A Te_{Se} center in Hf6CoSe2 (P31m) (site fraction 1/6) was studied in HSE06 hybrid DFT, where its substitutional energy equals 0.72 eV.
A Pb_{In} center (site 2 of 2) in CdIn2Se4 (Fmm2) (site fraction 1/8) was studied in PET-MAD-S 1.6 (machine-learned potential), where its substitutional energy equals 1.46 eV.
A Zn_{In} center (site 1 of 2) in HgIn2Se2Te2 (C2) (site fraction 1/10) was studied in r2SCAN meta-GGA, where its substitutional energy equals 0.90 eV.
Within SevenNet-l3i5 (machine-learned potential), a Pb_{Al} center in L21-TiNi2Al (site fraction 1/8) is found to have a substitutional energy of 2.02 eV.
Within r2SCAN meta-GGA, Zn substituting for In in MgZr2In (P4/mmm) (1 in 8) is found to have a substitutional energy of 0.70 eV.
A Co_{Cu} center in CuAl7 (P4/mmm) (site fraction 1/4) was studied in r2SCAN meta-GGA (remark: doubtful), where its substitutional energy equals -0.43 eV.
Within vdW-DF-C09, a Cl_{Te} center (4-fold site) in Pt4AgTe8 (I-4m2) (site fraction 1/16) (remark: doubtful: it includes the strain energy of another functional's geometry) is found to have a substitutional energy of -0.20 eV.
A S_{Te} center in a sheet of WTe2 (site fraction 1/24) was studied in DFT (PBEsol), where its substitutional energy equals -1.17 eV.